- RhV3O9 in C2/c, holes: r2SCAN+SOC (remark: The undoped crystal's own electrons and holes change the coefficient by 10 μV/K or more up to 10¹⁹ per cm³ at 900 K, and the second set's often at heavier doping and lower temperature too. Those values, of which some even have their sign reversed, hang on the gap, and on giving electrons and holes the same relaxation time. r2SCAN usually makes a gap too narrow. HSE06 gives these bands a gap of 2.19 eV) maximum power factor per unit relaxation time (PF/τ) at room temperature 10 ×10¹⁰ W/(m K² s), maximum power factor per unit relaxation time (PF/τ) at 600 K 11 ×10¹⁰ W/(m K² s), maximum power factor per unit relaxation time (PF/τ) at 900 K 10 ×10¹⁰ W/(m K² s)
- Ba2PrSbO6 in R-3, conduction-band electrons: hybrid DFT (HSE06) maximum power factor per unit relaxation time (PF/τ) at room temperature 9.6 ×10¹⁰ W/(m K² s), maximum power factor per unit relaxation time (PF/τ) at 600 K 28 ×10¹⁰ W/(m K² s), maximum power factor per unit relaxation time (PF/τ) at 900 K 49 ×10¹⁰ W/(m K² s)